DFT results

We ran rev-vdW-DF2 on the AlF(a) → Al(a) + F(a) dissociation step on the Ru(0001) facet (remark: this method missed its lab check) and found that its activation energy from the adsorbed reactant is 1.83 eV and its apparent activation energy relative to the gas-phase reactant is -1.07 eV.